Simulation summary

r²SCAN-D4//ωB97X-D3(BJ) gives the gas-phase dissociative ionization e⁻ + InMe2(OSiH3) → InMe2 + SiH3O⁺ (rearranged) + 2 e⁻ (remark: not checked against measurements) a 0 K thermochemical threshold energy of 10.48 eV.
HSE06 on r²SCAN geometries predicts that a Zn atom (neighbours O at 1.90, 1.92 and 1.94 Å; nearest metal Zn at 2.91 Å; 2.16 Å from the defect) at an O vacancy (charge +1; the missing O was bonded to 1 In, 1 Ga and 1 Zn; nearest metals In at 1.9 Å, Zn at 2.2 Å, Ga at 2.8 Å, Zn at 3.1 Å and Zn at 3.3 Å) in amorphous In-Ga-Zn-O (In:Ga:Zn = 1:1:4) (remark: not checked against measurements; a learned potential made the glass; it may ionize in a larger cell; the isotropic part lacks core polarization; this form is never the stable one in HSE06) has a ⁶⁷Zn Fermi contact coupling constant of 29.1 MHz, a ⁶⁷Zn hyperfine coupling Axx (smallest-magnitude principal value) of 27.1 MHz, an intermediate-magnitude ⁶⁷Zn A-tensor principal component of 28.2 MHz and a principal value of A(⁶⁷Zn) with the largest magnitude of 32.1 MHz.
r²SCAN+rVV10 gives polar orthorhombic (Pca21) ZrO2 with Ce on 6.25% of the cation sites ((111) film at +3% biaxial strain, one quasi-random Zr30Ce2O64 cell, uniform polarization reversal with the polar and spacer layers swapping roles) an average relative displacement of anions and cations on polarization reversal of 0.456 angstrom and an average dynamical charge per anion along the switching path of -1.94 e.
ωB97M-V//ωB97X-D3(BJ) gives gaseous GeCl3(OEt) (name: trichloro(ethoxy)germane) a Cl 3p contribution to the orbital occupied by the extra electron at the optimized anion geometry of 46 %, a Ge 4s contribution to the orbital occupied by the extra electron at the optimized anion geometry of 30 %, a Ge 4p contribution to the orbital occupied by the extra electron at the optimized anion geometry of 14 % and an rms radius of the anion orbital holding the extra electron after geometry relaxation of 2.2 angstrom.
r²SCAN predicts that substitutional P on the Al site in wurtzite aluminum nitride (in the q = -2 charge state) (remark: such values missed their lab check) has a N 1s EB(defective) − EB(pristine) in the initial-state picture for an atom 5.0 Å from the defect centre of -1.26 eV.
r²SCAN+rVV10 predicts that wurtzite Al0.75Sc0.25N with substitutional Mg on 6.25% of cations, charge-compensated by N vacancies on 2.08% of the N sublattice (zero pressure, single Al33Sc12Mg3N47 SQS realization, uniform (no nucleation or domain walls) switching through the layered hexagonal structure) has a Ps along c (ΔP/2) of 107.7 μC cm⁻², an average relative displacement of anions and cations on polarization reversal of 1.034 angstrom and an average dynamical charge per anion along the switching path of -3.03 e.
PBEsol predicts that a Fe substitutional in hexagonal close-packed titanium (remark: this method missed its lab check) has a trace of the relaxation volume tensor of -6.9 Å3, a biaxial strain coefficient of the formation energy, (001) plane, tensile strain positive of 22 meV/%, a strain derivative of the defect formation energy for uniaxial stress along [100] (tensile strain positive), minimum over defect orientations of -31 meV/% and a strain derivative of the defect formation energy for uniaxial stress along [100] (tensile strain positive), maximum over defect orientations of 25 meV/%.
r²SCAN gives an O atom (bonded to 3 Ga; 2.74 Å from the defect) at an O vacancy holding two H (charge 0; as two H on metals; the missing O was bonded to 1 In and 2 Ga; nearest metals Ga at 2.1 Å, Ga at 2.4 Å, In at 2.5 Å, Ga at 2.9 Å and Ga at 3.3 Å) in amorphous In-Ga-Zn-O (In:Ga:Zn = 1:4:1) (remark: not checked against measurements; a learned potential made the glass; with the core hole its sign may differ) an O 1s binding energy shift in the initial-state approximation, relative to the O mean in the pristine film of -0.66 eV and an initial-state O 1s core-level binding energy shift relative to the same atom in the defect-free structure of 0.11 eV.
HISS predicts that chlorine substituting for oxygen in amorphous indium gallium oxide with In:Ga = 2:1 (O site, originally CN = 3 with r(O–Ga) = 1.86, 1.94 Å and r(O–In) = 2.26 Å, EC − EF = 0, w.r.t. ½Cl2 and ½O2) (remark: a learned potential made the glass; not checked against measurements; one site in one model; includes a lasting rearrangement of the glass) has an energy required to form the defect in charge state -1 of 3.22 eV.
HSE06 on r²SCAN+rVV10 geometries predicts that ZrO2 in the polar orthorhombic Pca2_1 structure with Gd replacing 6.25% and Si replacing 3.12% of the cations, charge-balanced by vacancies on 1.56% of the O sites (fully relaxed, one Zr29Gd2SiO63 SQS, lowest unconstrained polarization switching pathway found for 32 f.u.) (remark: 4f levels left out) has a theoretical band-gap energy (at the transition state) of 5.09 eV.
ωB97M-V//r²SCAN+rVV10 with a CCSD(T) cluster correction predicts that the reaction H2(g) + Cl* → H* + HCl(g) (exchange with a surface group; the two bonds swap partners) at a surface Si atom that is rebonded to a step on Cl-covered Si(001)-2×1 with rebonded SB steps (4.73 nm² cell) (remark: not checked against measurements; includes a rearrangement after desorption) has a product desorption energy of -0.03 eV.
transition-state theory on rev-vdW-DF2//r²SCAN+rVV10 predicts that the reaction MoO2(acac)2 → C10H13MoO6* + H* (by C-H scission; MoO2(acac)2 = bis(acetylacetonato)dioxomolybdenum) at a full inhibitor layer of acetic acid (bound by AcOH → C2H3O* + O* + ½ H2; 3.9 per nm²), less one molecule per cell, on clean (110) surface of molybdenum (lateral cell area 1.54 nm², under 10 Pa of gas) (remark: not checked against measurements; no path to this product was searched; with estimated vibrations) has a log10 of the rate constant of the reverse reaction in s⁻¹ at 250 °C of 5.1.